hybrid DFT (HSE06) gives TlGeSbBr6 (space group P312) a computed widest gap near the Fermi level of 2.511 eV and a computed gap between filled and empty levels of 2.511 eV. HSE06@PBE gives neutral interstitial O in NbTa₂SbO₁₀ (space group Cm) (28-atom supercell) a computed widest gap near the Fermi level of 4.270 eV and a computed gap between filled and empty levels of 4.270 eV. hybrid DFT (HSE06) predicts that Cu substituting for Ga in zinc-blende GaAs (space group F-43m) (1 in 16) has a computed widest gap near the Fermi level of 1.121 eV and a computed gap between filled and empty levels of 0.000 eV. In the lab, undoped GaAs (F-43m) shows a band gap of 1.42 eV (300 K, bulk). DFT (PBEsol) gives TaAgCaS₄ (space group Cmcm) a computed widest gap near the Fermi level of 1.734 eV and a computed gap between filled and empty levels of 1.734 eV. DFT (PBEsol) gives a neutral Ge vacancy (next to 2 S, 3 Se and 1 Te) in Ge₃SSeTe (space group P1) (36-atom supercell) a computed widest gap near the Fermi level of 0.355 eV and a computed gap between filled and empty levels of 0.000 eV. DFT-LDA gives neutral interstitial Cd in HgCd₂MgTe₄ (space group I4̄2m) (40-atom supercell) a computed widest gap near the Fermi level of 0.426 eV and a computed gap between filled and empty levels of 0.250 eV. hybrid DFT (HSE06) gives yttrium fluoroselenide (YSeF) (space group Pnma) a computed widest gap near the Fermi level of 3.395 eV and a computed gap between filled and empty levels of 3.395 eV. optB88-vdW gives a neutral Li interstitial in Cd2Zn2Se3Te (space group Pm) (32-atom cell) a computed widest gap near the Fermi level of 0.597 eV and a computed gap between filled and empty levels of 0.000 eV.